Calculated properties

tetragonal BMg6NZn2 (space group No. 123) by DFT (PBE) → density of states within about 0.2 eV of the Fermi energy 0.420 states/eV per atom
hexagonal GeN2Zn (space group No. 187), P = 6 GPa by DFT-LDA (remark: doubtful) → density of states within about 0.2 eV of the Fermi energy 0.269 states/eV per atom